First-principles data

Q: What does DFT (PBEsol) give for RbAg3Cl4 (Pm-3m) (remark: doubtful: the cell and its end members may not have kept one structure)?
A: The mixing energy relative to RbCl and AgCl in the Fm3̄m structure is 138.0 meV/atom.

Q: What does DFT (PBEsol) give for Rb3AgCl4 (Pm-3m) (remark: doubtful: the cell and its end members may not have kept one structure)?
A: The mixing energy relative to RbCl and AgCl in the Fm3̄m structure is 112.5 meV/atom.